Computed values

an O vacancy near the interface of SiO2 on the polar faces of 4H-SiC, 0.9 Å into the amorphous SiO2 from interface 1, the Si face, (0001), of 4H-SiC against SiO2, total charge +1, reaction: Si-H-Si → Si-Si + H on a nearby anion; HISS + transition-state theory with a kT/h prefactor (remark: one path at one site in one model; the products have a lower arrangement; not checked against measurements); log10 of the backward rate constant in s⁻¹, including ZPE correction, at 125 °C -6.0; log10 of the backward rate constant in s⁻¹, including ZPE correction, at 400 °C 2.0
SiO2 on a Si(001) substrate, Si dangling bond (backed by three Si, a model of the Pb1 centre) near the interface, 0.6 Å into the Si from interface 2, total charge +1, reaction: Si-H → bare Si + H in a nearby bond; r2SCAN + transition-state theory with a kT/h prefactor (remark: one path at one site in one model; the same calculation in HSE06 missed its lab check); log10 of the backward rate constant in s⁻¹, including ZPE correction, at 125 °C 5.6; log10 of the backward rate constant in s⁻¹, including ZPE correction, at 400 °C 8.8
Si2N2O on Si(001), Si dangling bond (backed by three Si, a centre of the Pb family) near the interface, 0.8 Å into the Si from interface 1, total charge 0, reaction: Si• + HF → Si-F + H; RPBE + transition-state theory with a kT/h prefactor (remark: one path at one site in one model; the released atom ends up bonded, not free; an end point may not be fully relaxed; not checked against measurements); log10 of the backward rate constant in s⁻¹, including ZPE correction, at 125 °C -5.2; log10 of the backward rate constant in s⁻¹, including ZPE correction, at 400 °C 2.4
Si dangling bond back-bonded to three Si atoms near the HfO2/Si(001) interface, 0.7 Å into the Si from interface 2, the lower (001) face of Si against HfO2, total charge +1, reaction: Si-H → bare Si + H in a nearby bond; HSE06 + transition-state theory with a kT/h prefactor (remark: one path at one site in one model; the atom ends bonded to another, not bare; the products have a lower arrangement; a carrier stays in the bands, so the reacting atoms have another charge; this method missed its lab check); log10 of the backward rate constant in s⁻¹, including ZPE correction, at 125 °C 6.8; log10 of the backward rate constant in s⁻¹, including ZPE correction, at 400 °C 9.5